{"compound": "BiRe2O6", "space_group": "#15", "system": "r2SCAN-relaxed structure, b < c < a", "method": "HSE06 + Boltzmann transport with a constant mean free path", "remark": "not checked against measurements", "three-axis-averaged transverse orbital Δρ/ρ(0) at Bℓ = 100 T nm (ℓ the mean free path) [%]": 1.5, "three-axis-averaged transverse orbital Δρ/ρ(0) at Bℓ = 1000 T nm (ℓ the mean free path) [%]": 46, "longitudinal orbital MR (three-axis average, field × mean free path = 100 T nm) [%]": 0.70, "longitudinal orbital MR (three-axis average, field × mean free path = 1000 T nm) [%]": 15}
{"compound": "antiperovskite Y3AlC", "system": "at the r2SCAN equilibrium geometry", "method": "HSE06 + Boltzmann transport with a constant mean free path", "remark": "not checked against measurements; its Fermi surface is small, so slight doping could change this greatly", "three-axis-averaged transverse orbital Δρ/ρ(0) at Bℓ = 100 T nm (ℓ the mean free path) [%]": 6.5, "three-axis-averaged transverse orbital Δρ/ρ(0) at Bℓ = 1000 T nm (ℓ the mean free path) [%]": 220, "longitudinal orbital MR (three-axis average, field × mean free path = 100 T nm) [%]": 1.4, "longitudinal orbital MR (three-axis average, field × mean free path = 1000 T nm) [%]": 11}
{"compound": "La3Pt4", "space_group": "R-3", "system": "r2SCAN structure", "method": "r2SCAN with spin–orbit coupling + Boltzmann transport with a constant mean free path", "remark": "not checked against measurements", "three-axis-averaged transverse orbital Δρ/ρ(0) at Bℓ = 100 T nm (ℓ the mean free path) [%]": 2.9, "three-axis-averaged transverse orbital Δρ/ρ(0) at Bℓ = 1000 T nm (ℓ the mean free path) [%]": 85, "longitudinal orbital MR (three-axis average, field × mean free path = 100 T nm) [%]": 1.6, "longitudinal orbital MR (three-axis average, field × mean free path = 1000 T nm) [%]": 34}
{"compound": "Li2PdSb", "space_group": "#216", "system": "at the r2SCAN equilibrium geometry", "method": "LAK + Boltzmann transport with a constant mean free path", "remark": "not checked against measurements", "three-axis-averaged transverse orbital Δρ/ρ(0) at Bℓ = 100 T nm (ℓ the mean free path) [%]": 0.51, "three-axis-averaged transverse orbital Δρ/ρ(0) at Bℓ = 1000 T nm (ℓ the mean free path) [%]": 18, "longitudinal orbital MR (three-axis average, field × mean free path = 100 T nm) [%]": 0.45, "longitudinal orbital MR (three-axis average, field × mean free path = 1000 T nm) [%]": 16}
{"compound": "hexagonal magnesium diboride", "system": "at the r2SCAN equilibrium geometry", "method": "LAK + Boltzmann transport with a constant mean free path", "remark": "not checked against measurements", "three-axis-averaged transverse orbital Δρ/ρ(0) at Bℓ = 100 T nm (ℓ the mean free path) [%]": 0.23, "three-axis-averaged transverse orbital Δρ/ρ(0) at Bℓ = 1000 T nm (ℓ the mean free path) [%]": 14, "longitudinal orbital MR (three-axis average, field × mean free path = 100 T nm) [%]": 0.066, "longitudinal orbital MR (three-axis average, field × mean free path = 1000 T nm) [%]": 4.0}
{"compound": "LiSrGe2", "space_group": "#62", "system": "relaxed using the r2SCAN functional, b the shortest axis and c the longest", "method": "HSE06 + Boltzmann transport with a constant mean free path", "remark": "not checked against measurements", "three-axis-averaged transverse orbital Δρ/ρ(0) at Bℓ = 100 T nm (ℓ the mean free path) [%]": 0.75, "three-axis-averaged transverse orbital Δρ/ρ(0) at Bℓ = 1000 T nm (ℓ the mean free path) [%]": 37, "longitudinal orbital MR (three-axis average, field × mean free path = 100 T nm) [%]": 0.47, "longitudinal orbital MR (three-axis average, field × mean free path = 1000 T nm) [%]": 14}
{"compound": "Li2Sb", "space_group": "P-62c", "system": "r2SCAN structure", "method": "r2SCAN with spin–orbit coupling + Boltzmann transport with a constant mean free path", "remark": "not checked against measurements", "three-axis-averaged transverse orbital Δρ/ρ(0) at Bℓ = 100 T nm (ℓ the mean free path) [%]": 1.0, "three-axis-averaged transverse orbital Δρ/ρ(0) at Bℓ = 1000 T nm (ℓ the mean free path) [%]": 56, "longitudinal orbital MR (three-axis average, field × mean free path = 100 T nm) [%]": 0.44, "longitudinal orbital MR (three-axis average, field × mean free path = 1000 T nm) [%]": 15}
{"compound": "LiCu2Si", "space_group": "#225", "system": "at the r2SCAN equilibrium geometry", "method": "HSE06 + Boltzmann transport with a constant mean free path", "remark": "not checked against measurements", "three-axis-averaged transverse orbital Δρ/ρ(0) at Bℓ = 100 T nm (ℓ the mean free path) [%]": 0.72, "three-axis-averaged transverse orbital Δρ/ρ(0) at Bℓ = 1000 T nm (ℓ the mean free path) [%]": 18, "longitudinal orbital MR (three-axis average, field × mean free path = 100 T nm) [%]": 0.31, "longitudinal orbital MR (three-axis average, field × mean free path = 1000 T nm) [%]": 13}
{"compound": "Zr5Sn3Se", "space_group": "#193", "system": "at the r2SCAN equilibrium geometry", "method": "PBEsol + Boltzmann transport with a constant mean free path", "remark": "not checked against measurements", "three-axis-averaged transverse orbital Δρ/ρ(0) at Bℓ = 100 T nm (ℓ the mean free path) [%]": 2.6, "three-axis-averaged transverse orbital Δρ/ρ(0) at Bℓ = 1000 T nm (ℓ the mean free path) [%]": 59, "longitudinal orbital MR (three-axis average, field × mean free path = 100 T nm) [%]": 1.2, "longitudinal orbital MR (three-axis average, field × mean free path = 1000 T nm) [%]": 23}
{"compound": "Sr3Al2Sn2", "space_group": "#71", "system": "structure optimized with r2SCAN, axes chosen so that c > b > a", "method": "HSE06 + Boltzmann transport with a constant mean free path", "remark": "not checked against measurements", "three-axis-averaged transverse orbital Δρ/ρ(0) at Bℓ = 100 T nm (ℓ the mean free path) [%]": 0.69, "three-axis-averaged transverse orbital Δρ/ρ(0) at Bℓ = 1000 T nm (ℓ the mean free path) [%]": 35, "longitudinal orbital MR (three-axis average, field × mean free path = 100 T nm) [%]": 0.29, "longitudinal orbital MR (three-axis average, field × mean free path = 1000 T nm) [%]": 11}
{"compound": "MnP-type RhSb", "system": "relaxed using the r2SCAN functional, b the shortest axis and c the longest", "method": "HSE06 + Boltzmann transport with a constant mean free path", "remark": "not checked against measurements", "three-axis-averaged transverse orbital Δρ/ρ(0) at Bℓ = 100 T nm (ℓ the mean free path) [%]": 1.4, "three-axis-averaged transverse orbital Δρ/ρ(0) at Bℓ = 1000 T nm (ℓ the mean free path) [%]": 39, "longitudinal orbital MR (three-axis average, field × mean free path = 100 T nm) [%]": 0.53, "longitudinal orbital MR (three-axis average, field × mean free path = 1000 T nm) [%]": 10}
{"compound": "L21 LuCu2In", "system": "at the r2SCAN equilibrium geometry", "method": "LAK + Boltzmann transport with a constant mean free path", "remark": "not checked against measurements", "three-axis-averaged transverse orbital Δρ/ρ(0) at Bℓ = 100 T nm (ℓ the mean free path) [%]": 1.2, "three-axis-averaged transverse orbital Δρ/ρ(0) at Bℓ = 1000 T nm (ℓ the mean free path) [%]": 47, "longitudinal orbital MR (three-axis average, field × mean free path = 100 T nm) [%]": 0.63, "longitudinal orbital MR (three-axis average, field × mean free path = 1000 T nm) [%]": 11}